Computed values

We ran r2SCAN on the 13 O atoms (those within 4 Å of the defect) at an O vacancy holding one H (charge -1; as H on metal; the missing O was bonded to 3 In and 1 Zn; nearest metals In at 1.8 Å, In at 2.1 Å, Zn at 2.2 Å, In at 2.3 Å and Ga at 3.2 Å) in amorphous phase of In-Ga-Zn-O with 2:1:1 cation stoichiometry (remark: not checked against measurements; a learned potential made the glass; it may ionize in a larger cell; metals trap two of the electrons, and in HSE06 such forms are almost never as stable as charge +1; without the cell's charged background, about 0.2 eV higher per unit of positive charge) and found that its site-averaged initial-state O 1s CLBE shift relative to the same sites without the defect is 0.00 eV.
We ran harmonic transition-state theory on RPBE//rev-vdW-DF2 on the SiH$_{3}$Cl* → SiH$_{2}$Cl* + H* elementary reaction on Si-terminated IrSi ((011) facet, axes b < a < c) with an Ir precoverage of 19.1 per nm² (simulation cell of 1.57 nm² in the surface plane) (remark: it may split as it lands; the saddle is mainly another motion than the bond's breaking) and found that its log10(k$_{1}$/s⁻¹), forward step, T = 200 °C is 10.1, its log10(k$_{1}$/s⁻¹), forward step, T = 300 °C is 10.4 and its log10(k$_{1}$/s⁻¹), forward step, T = 400 °C is 10.7.
When the band of the bend of OH bonded to two Al and Hf (the lower in wavenumber of 2 such; one mode per cell) at the reacting site after the step O-H* + O-Hf(OH)3* → (O)2Hf(OH)2* + H2O (earlier: HfCl4 binds at O-H and loses Cl as HCl, then H2O replaces the grafted group's Cl with OH, releasing HCl (three times)) on hydroxylated α-Al2O3(0001), with 15.3 bridging OH per nm² (1.4 nm² cell) is calculated with rev-vdW-DF2 (remark: such values missed their lab check in r2SCAN+rVV10; the product may have lower forms), the harmonic wavenumber is 860 1/cm.
We ran ωB97M-V/SMD//B3LYP-D4 on the aqueous cleavage of the Hf-O bond of HfF3-OSi(OH)3 (a cluster model of a silicate of Hf) by HF (3 further explicit waters, etchant at 1 mol/L, a path on which the metal first binds the new group) (remark: this method missed its lab check; the metal has fewer neighbors than in many solids, so may react far more easily than its film; the metal may hold too few waters; ωB97M-V's barriers on metals are below measured ones; forms with a further bridge, which can be much lower, were left out) and found that its gas-phase electronic energy component of the Gibbs free energy of activation at 25 °C is 83.8 kJ mol⁻¹, its continuum solvation term of the activation Gibbs energy ΔG‡ at 25 °C is -52.8 kJ mol⁻¹, its zero-point component ΔE$_{ZPE}$ of the Gibbs activation energy at 25 °C is 0.2 kJ mol⁻¹, its thermal enthalpy contribution to ΔG‡ at 25 °C is 0.5 kJ mol⁻¹ and its ΔG‡ − ΔH‡ at 25 °C (entropic term, −TΔS‡) is -0.6 kJ mol⁻¹.
When the reaction O-H* + Co(acac)2 → O-Co(acac)* + Hacac (first ligand exchange) on hydroxylated (101) surface of α-cristobalite SiO$_{2}$, 4.9 OH nm⁻², all single silanols (1.63 nm² slab cell) is calculated with r²SCAN+rVV10, the Co-O bond length of the newly formed bond in the product is 1.81 Å.
When the reaction WF6 → WF5* + F* (dissociative adsorption) on bare (001) surface of monoclinic WO$_{3}$ (1.08 nm² slab cell) is calculated with ωB97M-V//r²SCAN+rVV10 (remark: not checked against measurements), the reactant adsorption energy (negative if bound) is -0.64 eV, the energy of reaction, from isolated reactants to product is -0.46 eV and the product energy referenced to the separated reactants, at the energetically preferred site found is -0.81 eV.
When polar orthorhombic (Pca21) Hf0.5Zr0.5O2 with Ca on 6.25% of the cation sites and compensating vacancies on 3.12% of the O sites ((111) film at -2% biaxial strain, one quasi-random Hf15Zr15Ca2O62 cell, uniform polarization reversal with the polar and spacer layers swapping roles) is calculated with PBEsol (remark: not checked against measurements), the polarisation switching barrier is 59.4 meV per formula unit, the energy of the polarization-reversed state with respect to the starting state, for a fixed dopant arrangement is 53.1 meV per formula unit and the P$_{s}$ along c (ΔP/2) is 49.2 μC cm⁻².
When an O atom (bonded to 4 In at 2.13 to 2.31 Å) in a-In-Ga-O (cation ratio In:Ga = 3:1) (quenched, defect-free, sample ID 5) is calculated with LAK on r²SCAN geometries (remark: such values missed their lab check; a learned potential made the glass), the ¹⁷O QCC (C_Q) is 1.93 MHz.